First-principles data

RPBE at r2SCAN's lattice run on monoclinic InGaZnO₄ (IGZO) in #10, N_O-N_O, row-ordered Ga/Zn, charge state +3, C1 symmetry (remark: further local modes may be missing) finished: length of the defect's N-N bond = 1.186 angstrom
PBEsol at r2SCAN's lattice run on beta-silicon nitride, point defect Nᵢ, charge state +2, Cs symmetry finished: length of the defect's N-N bond = 1.185 angstrom
r2SCAN+rVV10 run on gaseous benzotriazole, N atom (bonded to N and C), isolated molecule finished: d(N–N) = 1.29 angstrom, N-C bond distance = 1.38 angstrom
r2SCAN+rVV10 run on Si(100)-(2×1):F with F–Si–Si–F dimers, N atom (in N2, which has no bond to the surface; bonded to N; one of 2 alike) of reacted N2O (split into N2 (with no bond to the surface) and O (on Si)), surface coverage 0.85 nm⁻² (remark: other products may be lower) finished: d(N–N) = 1.09 angstrom, vertical offset Δz from the highest non-H atom of the pre-adsorption surface = 2.3 angstrom
HSE06 at r2SCAN's lattice run on monoclinic ordered Hf₀.₅Zr₀.₅O₂ in #7, N_O-N_O, C1-symmetry defect of charge +4 at a 4-fold coordinated oxygen site, polar orthorhombic structure with alternating (001) layers of hafnium and zirconium finished: length of the defect's N-N bond = 1.108 angstrom